Calculated properties

When extra O atom at an interstitial site near the amorphous SiO<sub>2</sub>/amorphous InGaZnO<sub>4</sub> interface (4.7 Å into the amorphous InGaZnO4 from interface 1, bonded to 1 In + 1 O + 1 Zn at charge +2, bonded to 1 Ga + 1 In + 1 Zn at charge -2) is calculated with HSE06 (remark: one site in one model; its depth differs with its charge; this method missed its lab check), the isotropic O-17 hyperfine coupling constant of the atom with the largest spin density, charge state +1 is -47.6 MHz.